First-principles data

α-cristobalite SiO₂(101) with a single-silanol surface concentration of 4.9 × 10¹⁴ cm⁻², reaction Ge-O-H* + InMe3 → Ge-O-InMe2* + CH4 (next cycle's ligand exchange; following O-H* + GeCl4 → O-GeCl3* + HCl and then O-GeCl3* + H2O → O-GeCl2(OH)* + HCl and then O-GeCl2(OH)* + H2O → O-GeCl(OH)2* + HCl and then O-GeCl(OH)2* + H2O → O-Ge(OH)3* + HCl; the grafted Ge is bonded to one O of the surface), 1.63 nm² supercell
functional: transition-state theory on HSE06-D3(BJ)//r²SCAN+rVV10
remark: r2SCAN+rVV10 missed its lab check on barriers
log10 of the reaction rate per free site (s⁻¹) from the gas phase at 1 Torr and 100 °C: 3.5
log10 of the reaction rate per free site (s⁻¹) from the gas phase at 1 Torr and 200 °C: 2.9
log10 of the reaction rate per free site (s⁻¹) from the gas phase at 1 Torr and 300 °C: 2.5
log10 of the reaction rate per free site (s⁻¹) from the gas phase at 1 Torr and 400 °C: 2.2
log10(k/s⁻¹) from the adsorbed state at 100 °C: 4.5
log10(k/s⁻¹) from the adsorbed state at 200 °C: 6.2

monoclinic hafnia (P2₁/c), complex formed by substitutional Mg on the Hf site and substitutional W on the Hf site (Mg(Hf)–W(Hf)), charge +1, spin 1/2, about C1 symmetry, nucleus: Mg with 7 O at 2.01 to 2.41 Å, part of the defect, 2.16 Å from the atom with the most spin
functional: DD-PBE0 on HSE06 geometries
remark: this charge is never the stable one
²⁵Mg nuclear quadrupole coupling constant: 4.54 MHz
spin density integrated over the atom's Voronoi cell: -0.003 electrons

gallium(III) arsenide (GaAs), substitutional O on the As site (O(As)), total magnetization (μB): 0 for q = +1, 1 for q = 0
functional: DFT (r2SCAN)
remark: one charge is never the lowest (negative U)
mass-weighted displacement ΔQ between charge states +1 and 0: 4.33 amu^½ Å
maximum atomic displacement between charge states +1 and 0: 0.48 Å

P6_3mc AlN with a substitutional Se_N concentration of 6.7×10²⁰ cm⁻³ (1.39% of N sites), neutral dopant superlattice, lattice fixed at the undoped r2SCAN value, C_s site, without SOC
functional: TASK on r²SCAN geometries
remark: not checked against measurements; other states lie between the host-like edges
theoretical shift in bandgap energy from the undoped to the doped crystal (host-like band edges): -0.017 eV

gaseous Ru(CO)2(tBu-dad), name: dicarbonyl(1,4-di-tert-butyl-1,4-diazabutadiene)ruthenium
functional: G0W0@ωB97X-D3(BJ)//ωB97X-D3(BJ)
remark: not checked against measurements; a ground state's spin is unsure
electron binding energy of occupied level 19, numbered downward from the highest with degenerate levels taken together: 14.6 eV
electron binding energy of occupied level 20, numbered downward from the highest with degenerate levels taken together: 14.6 eV
electron binding energy of occupied level 21, numbered downward from the highest with degenerate levels taken together: 14.9 eV
electron binding energy of occupied level 22, numbered downward from the highest with degenerate levels taken together: 15.1 eV
electron binding energy of occupied level 23, numbered downward from the highest with degenerate levels taken together: 15.4 eV
electron binding energy of occupied level 24, numbered downward from the highest with degenerate levels taken together: 15.7 eV

clean Pd(111), reaction MoCl5 → MoCl4* + Cl* (dissociative adsorption), 1.05 nm² surface cell
functional: transition-state theory on r²SCAN+rVV10
remark: this method missed its lab check on barriers; r2SCAN+rVV10's magnetism here may be an artefact
log10(k/s⁻¹) from the adsorbed state at 100 °C: 11.0
log10(k/s⁻¹) from the adsorbed state at 200 °C: 11.4
log10(k/s⁻¹) from the adsorbed state at 300 °C: 11.7
log10(k/s⁻¹) from the adsorbed state at 400 °C: 11.9

*MoOCl₄ → *MoCl₄ + *O on Mo(110) predosed with zinc to 14.3 atoms nm⁻², surface cell area 1.12 nm²
functional: optB88-vdW//rev-vdW-DF2
remark: the same calculation in rev-vdW-DF2 missed its lab check on clean surfaces' barriers; only an estimate, as no saddle converged; it binds differently on the clean surface
ΔΔE_TS (covered − clean, each vs. gas phase): 4.82 eV

bare InAs(110) surface, surface In atom (bonded to 3 As, and to N of the adsorbate; 0.2 Å below the adsorbate-free surface's top heavy atom) beside the adsorbed product of the step NH3 → NH2* + H* (NH3 dissociates at a bond to H), areal coverage of 0.64 per square nanometer
functional: r²SCAN ΔSCF on r²SCAN+rVV10 geometries
remark: its lab check passed, but had no case like this; its calibration, in a metal, may not carry over; the product may have lower forms
BE(In 3d5/2) relative to E_vac of the surface prior to adsorption (single-line experimental calibration): 448.72 eV

(chd)Rh* + O* -> (cyclo[CH₂CHCHCHCHCH])Rh* + OH* on rhodium(100), chd: 1,3-cyclohexadiene
functional: harmonic transition-state theory on r²SCAN+rVV10//rev-vdW-DF2
remark: the same calculation in rev-vdW-DF2 missed its lab check on barriers; a bond is so stretched that an adsorbate may be little more than its pieces; a lower path, on which other bonds change too, may exist
log10(k_rev/s⁻¹) at 300 °C, per site at unit coverages: -1.6

BP:Te (F-43m, [Te] = 2.7×10²¹ cm⁻³, 6.25% of the P sublattice), non-SOC calculation, ordered array of neutral impurities, host at its undoped r2SCAN lattice constants
functional: DFT (r2SCAN)
remark: not checked against measurements
E_F relative to the CB edge (undoped host, rigid bands, equal number of added electrons): 0.468 eV
electronic density of states at E_F from the undoped band structure, rigidly filled with the same number of conduction electrons: 9.4e+21 per eV per cm³

the reaction TiCp2(NH)* → TiCp2* + NH* on N/Ti-terminated TiN(100)
functional: harmonic transition-state theory on optB88-vdW//rev-vdW-DF2
remark: the same calculation in rev-vdW-DF2 missed its lab check on barriers
log10 of the rate constant of the forward reaction in s⁻¹ at 200 °C: -11.7
log10 of the rate constant of the forward reaction in s⁻¹ at 300 °C: -7.3
log10 of the rate constant of the forward reaction in s⁻¹ at 400 °C: -4.1
log10(k_rev/s⁻¹) at 300 °C, per site at unit coverages: 10.9

orthorhombic (Pca2_1) ZrO₂(001) ferroelectric capacitor with Ti-terminated TiN(111) electrodes at zero bias, 8 cation planes thick, rock-salt TiN strained to fit the film, abrupt single-domain model, polarization counted from cubic fluorite, with 1/2 H added for each outermost cation at its top interface
functional: TASK on r²SCAN+rVV10 geometries
remark: not checked against measurements; a band edge is near the Fermi level in r2SCAN+rVV10, so carriers may spill into the film; electrons in the film probably pin an interface's barrier
difference in average electron barrier height of the two interfaces (polarization up minus down): 0.45 eV